Computed values

cubic VRhSb in F-43m
functional: SevenNet-0 (machine-learned potential)
ΔEf: -0.3 eV/atom

Y4GeBiTe2 in P2/m
functional: r²SCAN+SOC
ΔEf: -1.4 eV/atom

NbF4 in I4/mmm, sheet, 1 layer
functional: r²SCAN+D3(BJ)
ΔEf: -3.1 eV/atom

Pt3NiAl4 in P4/mmm
functional: MACE-MPA-0 (machine-learned potential)
remark: doubtful: it relaxed to a cell whose proportions differ from the given one's by over 8%
ΔEf: -0.9 eV/atom

rhombohedral La6SeSO6 in R3
functional: hybrid DFT (HSE06)
ΔEf: -3.2 eV/atom

monoclinic Sc2TaB2 in C2/c
functional: MS-B86bl
remark: doubtful: it includes the strain energy of another functional's geometry
ΔEf: -0.2 eV/atom

tetragonal BSiGeP in P-4
functional: DFT (PBEsol)
ΔEf: -0.1 eV/atom

tetragonal Ru2NiAl3 in P4/mmm
functional: r²SCAN+rVV10
ΔEf: -0.7 eV/atom